Calculated properties

When cubic AlPdScZn (space group F-43m) is calculated with MACE-MPA-0 (machine-learned potential), the lowest ω_opt(Γ) (< 0 if imaginary) is 93.44 cm⁻¹. When tetragonal BiLuPt (space group P4_2/mmc) is calculated with SevenNet-0 (machine-learned potential), the lowest ω_opt(Γ) (< 0 if imaginary) is 56.79 cm⁻¹. When a sheet of SnTe is calculated with revPBE, the lowest ω_opt(Γ) (< 0 if imaginary) is 42.74 cm⁻¹. We ran LDA on cubic K3Sb (space group Fm-3m) (at 3 GPa) and found that its lowest ω_opt(Γ) (< 0 if imaginary) is 87.51 cm⁻¹. We ran SevenNet-0 (machine-learned potential) on trigonal As2Ga3P (space group P3m1) (+1.5% biaxial strain in the (0001) plane) and found that its lowest ω_opt(Γ) (< 0 if imaginary) is 59.16 cm⁻¹. When tetragonal HfN4TiZr2 (space group P4mm) is calculated with MACE-MPA-0 (machine-learned potential), the lowest ω_opt(Γ) (< 0 if imaginary) is 94.82 cm⁻¹. We ran GFN1-xTB (tight binding) on rhombohedral Ge3Si11 (space group R3m) and found that its lowest ω_opt(Γ) (< 0 if imaginary) is 44.03 cm⁻¹. When 1T-HfSe2 (+1.5% shear strain between [11-20] and [0001]) is calculated with r2SCAN+rVV10, the lowest ω_opt(Γ) (< 0 if imaginary) is 105.0 cm⁻¹. We ran PET-MAD-S 1.6 (machine-learned potential) on trigonal BP2Sb (space group P3m1) and found that its lowest ω_opt(Γ) (< 0 if imaginary) is 144.6 cm⁻¹. When ε-FeSi (space group P213) is calculated with PBE, the lowest ω_opt(Γ) (< 0 if imaginary) is 206.9 cm⁻¹. When trigonal Cu5HgO6Sb (space group P-31c) is calculated with SevenNet-0 (machine-learned potential), the lowest ω_opt(Γ) (< 0 if imaginary) is 38.08 cm⁻¹. We ran PBE on monoclinic Al9Ru2 (space group P2_1/c) and found that its lowest ω_opt(Γ) (< 0 if imaginary) is 61.69 cm⁻¹.